Simulation summary

orthorhombic Sr₆Mg₃Zn₂Cu (No. 65) was studied in LDA (remark: doubtful: it includes the strain energy of another functional's geometry), where its energy of mixing from Sr2MgZn and Sr2MgCu in the P4/mmm structure equals 2.460 meV/atom.